Pm-3m HoHg(110) on C2/m AlNbO4(110); r2SCAN+rVV10 with HSE06 band edges (remark: this method failed a lab check: a barrier's change between two metals on one substrate; 4f levels left out); n-SBH 0.458 eV; p-SBH 4.66 eV
tetragonal Mo₂B(101) grown on tetragonal Ta₂B(101), fit 3; r2SCAN+rVV10; work of separation per unit area 7.38 J m-2; shortest distance across the interface 2.01 Å; interfacial contact potential 0.456 eV
tetragonal BaNb₄O₆(001) grown on tetragonal LaOCl(001); r2SCAN+rVV10; shortest distance across the interface 2.67 Å; dipole-induced potential shift at the interface 0.0607 eV
cubic Au(100)/monoclinic SrAl₄O₇(100) interface; r2SCAN+rVV10 with HSE06 band edges (remark: this method failed a lab check: a barrier's change between two metals on one substrate); n-SBH 2.94 eV; p-SBH 2.65 eV
cubic KMgH₃(110) grown on tetragonal CuInS₂(101), fit 2; r2SCAN+rVV10; work of separation per unit area 0.939 J m-2; shortest distance across the interface 1.83 Å; dipole-induced potential shift at the interface -1.37 eV
KCl(110) (rock salt type)–RuAl(110) interface; r2SCAN+rVV10 with HSE06 band edges; n-SBH 2.40 eV
Rh(001) on HfO2(101) (tetragonal zirconia structure); r2SCAN+rVV10 (remark: this method failed a lab check: a work of adhesion's change between two substrates); interface separation energy 1.64 J m-2; metal–substrate work of adhesion Wa (not exceeding 2σ_metal) 1.64 J m-2; θc 118 deg
rhombohedral AlGeTe₃ (space group #148); r2SCAN+rVV10; mean atomic volume 29.5 Å³/atom
MoN(101̄0) (δ-MoN type)–Ni(001) interface; r2SCAN+rVV10; interface separation energy 3.33 J m-2; metal–substrate work of adhesion Wa (not exceeding 2σ_metal) 3.33 J m-2; θc 81.8 deg; interfacial distance 1.56 Å
cubic Lu₂Ti₂O₇(110) grown on orthorhombic SrV₂O₆(001); r2SCAN+rVV10; work of separation per unit area 0.971 J m-2; shortest distance across the interface 2.15 Å; dipole-induced potential shift at the interface 0.0648 eV
Im-3m Ta(100) on Pm-3m LaAlO3(100), fit 2; r2SCAN+rVV10 with HSE06 band edges (remark: this method failed a lab check: a barrier's change between two metals on one substrate); n-SBH 0.629 eV; p-SBH 4.24 eV
hexagonal BN(0001) grown on tetragonal HgCdTe₂(100) [zincblende (110)], fit 2; r2SCAN+rVV10; work of separation per unit area 0.213 J m-2; shortest distance across the interface 3.58 Å; dipole-induced potential shift at the interface -0.127 eV
TiO₂(110) (P4₂/mnm) grown on tetragonal MgF₂(110), fit 4; r2SCAN+rVV10; work of separation per unit area 0.679 J m-2; shortest distance across the interface 1.91 Å; dipole-induced potential shift at the interface -0.0331 eV
trigonal ThCu₂P₂(0001) grown on hexagonal MoTe₂(0001); r2SCAN+rVV10; work of separation per unit area 0.492 J m-2; shortest distance across the interface 3.01 Å; dipole-induced potential shift at the interface 0.357 eV
SrZrO3/KTa0.75Nb0.25O3 on PbHfO3(001); a dielectric-dependent hybrid + spin-orbit coupling (remark: this method failed a lab check: barrier for electrons); CBO (second layer − the first layer) -2.07 eV
cubic Ta(110) grown on cubic Ge(100), fit 3; r2SCAN+rVV10 (remark: this method failed a lab check: work of separation); work of separation per unit area 3.15 J m-2
orthorhombic Ni₂Si(001) grown on orthorhombic K₂S₃(010), fit 3; r2SCAN+rVV10; shortest distance across the interface 2.13 Å; dipole-induced potential shift at the interface 0.422 eV
hexagonal Be(0001)/tetragonal GeO₂(100) interface; r2SCAN+rVV10 with HSE06 band edges (remark: this method failed a lab check: a barrier's change between two metals on one substrate); n-SBH -0.158 eV; p-SBH 3.91 eV
LaInO₃(010) (orthorhombic perovskite type)–Ag(001) interface; r2SCAN+rVV10; interfacial distance 1.53 Å
orthorhombic zinc tin nitride (space group #33); r2SCAN; shear modulus of elasticity 70 GPa; E 183 GPa
tetragonal SeO₂(100)/cubic SrCl₂(111) heterojunction; r2SCAN+rVV10 with HSE06 band edges; VBO (film − the substrate) -0.629 eV; CBO (film − the substrate) -2.26 eV
Fm-3m Al(111) on P63/mmc TlInS2(0001); r2SCAN+rVV10 with HSE06 band edges (remark: this method failed a lab check: a barrier's change between two metals on one substrate); n-SBH 0.187 eV; p-SBH 0.596 eV
Im-3m Nb(110) on Cmc21 SrBi2Ta2O9(110); r2SCAN+rVV10 (remark: this method failed a lab check: work of separation); work of separation per unit area 3.32 J m-2
interface of ZnₓCd₁₋ₓSe (x = 0.1875) with Zn₀.₃₇₅Cd₀.₂₅Mg₀.₃₇₅Se on a (001) CdS₀.₁₂₅Se₀.₈₇₅ substrate; HSE06 + spin-orbit coupling; CBO (second layer − the first layer) 0.545 eV; VBO (first layer − the second layer) 0.171 eV; computed band gap Eg of the first layer 1.46 eV; computed band gap Eg of the second layer 2.18 eV
orthorhombic YSi(010) grown on cubic ScPd₃(110); r2SCAN+rVV10; work of separation per unit area 3.59 J m-2; shortest distance across the interface 2.41 Å; interfacial contact potential -2.08 eV
P-3m1 TiS2(0001) on P42/mnm TiO2(110); r2SCAN+rVV10; work of separation per unit area 0.297 J m-2; shortest distance across the interface 3.03 Å; dipole-induced potential shift at the interface 0.196 eV
HfO₂(001) (tetragonal zirconia structure)–Ta(110) interface; r2SCAN+rVV10 (remark: this method failed a lab check: a work of adhesion's change between two substrates); interface separation energy 2.42 J m-2; metal–substrate work of adhesion Wa (not exceeding 2σ_metal) 2.42 J m-2; θc 98.9 deg
P-31m Ta2N(0001) on P63/mmc InSe(0001); r2SCAN+rVV10 (remark: this method failed a lab check: work of separation); work of separation per unit area 2.12 J m-2
cubic TiN(100) grown on hexagonal Hf₃Al₃C₅(0001); r2SCAN+rVV10; work of separation per unit area 2.03 J m-2; shortest distance across the interface 1.95 Å; interfacial contact potential -0.510 eV
B₂O₃(011̄1) (trigonal boria type)–Au(001) interface; r2SCAN+rVV10; interfacial distance 2.71 Å
amorphous Al2Ti2O7 on GaN; r2SCAN with hybrid band edges (remark: a learned potential made the glass); hole tunneling barrier 1.24 eV
cubic Au(110) grown on cubic Mg₃P₂(110); r2SCAN+rVV10 (remark: this method failed a lab check: work of separation); work of separation per unit area 2.01 J m-2